Calculated properties

NbW₂Au₃ (P4/mmm, No. 123)
functional: HSE06
electronic density of states near the Fermi level (within about 0.2 eV): 0.706 states/eV per atom